Simulation summary

Compound & System & Method & Remark & Δ$_{r}$E for separately adsorbed species [eV] \\
\hline
CH$_{3}$CH$_{2}$I* dissociation to CH$_{2}$CH$_{2}$I* + H* on Cl/Ir(111) with 7.8 Cl atoms/nm² & simulation cell of 1.03 nm² in the surface plane & rev-vdW-DF2 & not checked against measurements; the search may have missed a lower arrangement of the layer & 1.01 \\
reaction acac* → CH$_{3}$C(O)CHC(CH$_{2}$)O* + H* on Al-terminated NiAl(100) & acac: acetylacetonate & rev-vdW-DF2 & not checked against measurements & -0.83 \\